Simulation summary

Ti<sub>54</sub>Si<sub>36</sub>N<sub>10</sub> in the amorphous state, melt-quenched by GGA-PBEsol (remark: a learned potential made the glass) → typical d<sub>NN</sub>(N–N) 2.87 Å, N-to-closest-Si separation (typ.) 3.08 Å, N-to-closest-Ti separation (typ.) 2.01 Å, typical d<sub>NN</sub>(Si–Si) 2.46 Å, Si-to-closest-Ti separation (typ.) 2.50 Å, typical d<sub>NN</sub>(Ti–Ti) 2.76 Å
Ta<sub>30</sub>Si<sub>45</sub>N<sub>25</sub> in the amorphous state, melt-quenched by GGA-PBEsol (remark: a learned potential made the glass) → typical d<sub>NN</sub>(N–N) 2.68 Å, N-to-closest-Ta separation (typ.) 2.06 Å, N-to-closest-Si separation (typ.) 1.80 Å, typical d<sub>NN</sub>(Ta–Ta) 2.93 Å, Ta-to-closest-Si separation (typ.) 2.58 Å, typical d<sub>NN</sub>(Si–Si) 2.41 Å
tantalum carbide (TaC) (space group Fm-3m), random distribution of N on the C sublattice, 12.0 per 100 lattice sites, or 24% of the C sites by GGA-PBEsol → typical nearest-neighbor distance d(N–N) 3.08 Å, typical d<sub>NN</sub>(N→C) 3.10 Å, typical d<sub>NN</sub>(N→Ta) 2.22 Å, typical nearest-neighbor distance d(C–C) 3.12 Å, typical d<sub>NN</sub>(C→Ta) 2.17 Å, typical nearest-neighbor distance d(Ta–Ta) 3.06 Å
WSi2 (space group I4/mmm), randomly placed interstitial N atoms, 12.2 per 100 lattice sites by GGA-PBEsol (remark: a cell changed shape, which a film might not allow) → typical nearest-neighbor distance d(N–N) 2.76 Å, typical d<sub>NN</sub>(N→W) 2.07 Å, typical d<sub>NN</sub>(N→Si) 1.78 Å, typical nearest-neighbor distance d(W–W) 3.10 Å, typical d<sub>NN</sub>(W→Si) 2.52 Å, typical nearest-neighbor distance d(Si–Si) 2.56 Å